{"compound": "hexagonal gallium mononitride", "system": "Li dopant on a Ga site, charge -1, spin 1/2, about C3v symmetry, nucleus: Ga with 4 N at 1.93 to 1.96 Å, 1.94 Å from the atom with the most spin, mean of 3 alike", "method": "HSE06", "remark": "the isotropic part lacks core polarization", "principal ⁶⁹Ga hyperfine value (smallest in size) [MHz]": -92.8, "principal ⁶⁹Ga hyperfine value (middle in size) [MHz]": -93.3, "principal ⁶⁹Ga hyperfine value (largest in size) [MHz]": -94.2}
{"compound": "β-gallium sesquioxide", "space_group": "C2/m", "system": "Cr dopant on a Ga site, charge +2, spin 1/2, on the Ga site with 4 O at a mean 1.84 Å, about Cs symmetry, nucleus: Ga with 6 O at 1.90 to 2.14 Å, 3.33 Å from the atom with the most spin", "method": "HSE06", "remark": "the isotropic part lacks core polarization", "principal ⁶⁹Ga hyperfine value (smallest in size) [MHz]": 10.2, "principal ⁶⁹Ga hyperfine value (middle in size) [MHz]": 10.5, "principal ⁶⁹Ga hyperfine value (largest in size) [MHz]": 13.5}